First-principles data

| crystal | symmetry | case | functional | remark | result |
|---|---|---|---|---|---|
| SrO₃ | Aea2, #41 | (100)-oriented surface, 11.7 Å film | r²SCAN+SOC | - | theoretical band gap 2.9 eV |
| HfAgZn | P4/nmm, #129 | (100)-oriented surface, 7.8 Å film | LDA | - | DOS within ~0.2 eV of EF 0.853 states/eV per atom |
| ZrNbO₄F | C2/m, #12 | - | PBEsol | - | theoretical band gap 3.9 eV |
| ordered TaMoSe₂.₅Te₁.₅ | P3m1, #156 | neutral native Ta interstitial, 36-atom cell, from the pure elements | PBEsol | doubtful: it includes the strain energy of another functional's geometry | E_f 1.5 eV |